Simulation summary

Cu2GaAlTe4 (I-4) by WC (remark: doubtful: it includes the strain energy of another functional's geometry) → energy of formation -0.19 eV per atom
Al1 Fe2 Pd2 (R3̄m, #166) by LDA (remark: doubtful: it includes the strain energy of another functional's geometry) → energy of formation -0.22 eV per atom